Calculated properties

crystal	space group	method	remark	energy of mixing ΔE_mix (reference states: MgK2ZnF6 and MgK2ZnH6, both in space group Fm-3m) [meV atom⁻¹]
FH5K2MgZn	I4mm	HSE06	doubtful: the cell and its end members may not have kept one structure	-8.012
F2H4K2MgZn	I4/mmm	B3LYP	doubtful: the cell and its end members may not have kept one structure	-19.43